Calculated properties

gaseous Ta(NtBu)(OH), name: (tert-butylimido)(hydroxo)tantalum / PBE0-D3(BJ)//ωB97X-D3(BJ) / singlet–triplet electronic energy gap (E_T − E_S): 0.30 eV
gas-phase ion-pair formation e⁻ + TeMe(CF3) → Te(CF3)⁻ + CH3⁺ + e⁻ / B2GP-PLYP-D3(BJ)//ωB97X-D3(BJ) (remark: not checked against measurements) / thermochemical threshold E_th(0 K): 9.48 eV